DFT results

Mg2Cd3S3Se2 (R3m) by SOGGA → hole mass (harmonic mean over directions) 0.342 m_e
HgO (P3_221), (10-10) in-plane biaxial strain of -1.5% by r²SCAN+D4 (remark: doubtful) → hole mass (harmonic mean over directions) 1.627 m_e
CdZrN2 (I4_1/amd), fixed MgZrN2 cell by DFT-PBEsol (remark: doubtful: the gap is so narrow that the bands may be inverted) → hole mass (harmonic mean over directions) 0.486 m_e
Ca2Lu2O5 (P4/mmm) by WC (remark: doubtful) → hole mass (harmonic mean over directions) 1.815 m_e
Mn2SnSe4 (I-42m) by DFT-r2SCAN (remark: doubtful) → hole mass (harmonic mean over directions) 1.227 m_e
C10H3Br2Cl2IN2 (P1), at 1 GPa by rVV10 (remark: doubtful) → hole mass (harmonic mean over directions) 7.118 m_e
Al8C2S7O (Cm), (010) in-plane biaxial strain of +0.75% by DFT-r2SCAN (remark: doubtful) → hole mass (harmonic mean over directions) 1.145 m_e
ZrS2O6 (P-3m1) by r²SCAN+D3(BJ) → hole mass (harmonic mean over directions) 1.724 m_e